First-principles data

At the BLYP level, the (110) facet of In2ZnLa3 [P4/mmm, tetragonal] (8.0 Å film) (remark: doubtful: it includes the strain energy of another functional's geometry) shows a γ_surf of 0.64 J/m2.
According to PET-MAD-S 1.6 (machine-learned potential), the (110) surface of ScIrGa2 [Cmcm] (3.8 Å film) has a γ_surf of 1.81 J/m2.
At the PBEsol level, the (010) facet of AgMo6 [Fmmm, orthorhombic] (8.8 Å film) shows a γ_surf of 2.69 J/m2.
According to HSE06, the (100) surface of Ca2Pt2Pd2P3 [I-4m2] (4.1 Å film) (remark: doubtful: it includes the strain energy of another functional's geometry) has a γ_surf of 1.26 J/m2.
According to HSEsol, the (100) facet of GaNi8Pt2 [C2/m, monoclinic] (12.3 Å film) (remark: doubtful: it includes the strain energy of another functional's geometry) has a γ_surf of 2.13 J/m2.
At the HSE06 level, the (11-20) facet of ZnLiNaTe2 [P3m1, trigonal] (8.8 Å film) shows a γ_surf of 0.26 J/m2.
At the r2SCAN level, the (10-10) facet of Au5Y3 [P-62m, hexagonal] (12.6 Å film) shows a γ_surf of 1.28 J/m2.
At the HSE06 level, the (10-10) facet of Rh3ZrGe2 [P63/mmc, hexagonal] (3.7 Å film) (remark: doubtful: it includes the strain energy of another functional's geometry) shows a γ_surf of 2.01 J/m2.
At the HSEsol level, the (10-11) facet of Ti2Se3 [R-3c, rhombohedral] (7.8 Å film) (remark: doubtful: it includes the strain energy of another functional's geometry) shows a γ_surf of 1.06 J/m2.
At the BEEF-vdW level, the (100) facet of AlCuNb [I4mm, tetragonal] (4.3 Å film) (remark: doubtful: it includes the strain energy of another functional's geometry) shows a γ_surf of 2.09 J/m2.
At the vdW-DF level, the (110) facet of GaAgAuSc [F-43m, cubic] (4.6 Å film) (remark: doubtful: it includes the strain energy of another functional's geometry) shows a γ_surf of 0.94 J/m2.
At the PBEsol+D3(BJ) level, the (110) surface of BaMgH4 [Cmcm] (7.9 Å film) (remark: doubtful: it includes the strain energy of another functional's geometry) shows a γ_surf of 0.81 J/m2.
According to EAM (force field), the (10-10) surface of AgAl5 [P-3m1] (9.9 Å film) has a γ_surf of 1.05 J/m2.
At the r2SCAN level, the (001) facet of clinopyroxene ZnCaGe2O6 (7.9 Å film) shows a γ_surf of 0.91 J/m2.
According to PBEsol, the (101) facet of Ga2TiZr2 [P4/mbm, tetragonal] (5.0 Å film) has a γ_surf of 2.02 J/m2.
According to LDA, the (001) surface of MgHf2O5 [Cmcm] (10.4 Å film) (remark: doubtful: it includes the strain energy of another functional's geometry) has a γ_surf of 2.06 J/m2.
At the r2SCAN level, the (11-20) facet of Sc2SbTe [R-3m, rhombohedral] (8.2 Å film) shows a γ_surf of 0.91 J/m2.
At the HSE12s+SOC level, the (11-20) facet of TlLaSeTe [R3m, rhombohedral] (8.9 Å film) (remark: doubtful: it includes the strain energy of another functional's geometry) shows a γ_surf of 0.47 J/m2.
At the MACE-MPA-0 (machine-learned potential) level, the (100) surface of V5W2Cr [I4/mmm] (8.5 Å film) shows a γ_surf of 2.67 J/m2.
At the r2SCAN level, the (100) facet of SnAuPd4 [C2/m, monoclinic] (12.5 Å film) shows a γ_surf of 1.47 J/m2.
At the LDA level, the (010) facet of In2Rh3Mg [Cmmm, orthorhombic] (20.1 Å film) (remark: doubtful: it includes the strain energy of another functional's geometry) shows a γ_surf of 1.83 J/m2.
According to HSE06, the (100) surface of MoAl4 [I4/m] (13.1 Å film) (remark: doubtful: it includes the strain energy of another functional's geometry) has a γ_surf of 1.90 J/m2.
According to PBEsol, the (11-20) surface of MgSc2Se [R-3m] (3.6 Å film) has a γ_surf of 1.05 J/m2.
According to SOGGA, the (11-20) surface of IrCo2Pt [R-3m] (4.0 Å film) (remark: doubtful: it includes the strain energy of another functional's geometry) has a γ_surf of 2.88 J/m2.
At the HSE06 level, the (010) facet of KAsF6 [C2/m, monoclinic] (7.7 Å film) shows a γ_surf of 0.05 J/m2.
According to r2SCAN, the (101) surface of MgZrAg [P4/nmm] (12.6 Å film) has a γ_surf of 1.46 J/m2.
At the PBEsol+D3 level, the (010) facet of ZnSe [Pmmn, orthorhombic] (18.4 Å film) (remark: doubtful: it includes the strain energy of another functional's geometry) shows a γ_surf of 0.38 J/m2. In experiments on ZnSe (F-43m), the surface energy is 0.6 J/m² ((110) face, fracture energy, fracture experiments).
According to OFR2, the (100) facet of MoHf2Si2 [P4/mbm, tetragonal] (13.2 Å film) (remark: doubtful: it includes the strain energy of another functional's geometry) has a γ_surf of 2.66 J/m2.
According to r2SCAN+D3(BJ), the (11-20) facet of AuRbCsCl [R3m, rhombohedral] (9.6 Å film) has a γ_surf of 0.27 J/m2.
At the r2SCAN+SOC level, the (110) facet of CuAg3 [P4/mmm, tetragonal] (8.0 Å film) shows a γ_surf of 1.11 J/m2.
According to HISS, the (010) facet of SnCd3K2P4 [Cm, monoclinic] (4.3 Å film) (remark: doubtful: it includes the strain energy of another functional's geometry) has a γ_surf of 0.50 J/m2.
According to r2SCAN+D3(BJ), the (010) facet of AuYSrSe3 [P21/m, monoclinic] (6.1 Å film) has a γ_surf of 0.98 J/m2.